YSF(0001) covered by PbF2(111)
functional: r2SCAN+rVV10 with HSE06 band edges
valence band offset ΔEv (positive if lower in the substrate): -1.21 eV
conduction band offset ΔEc (positive if lower in the substrate): 0.681 eV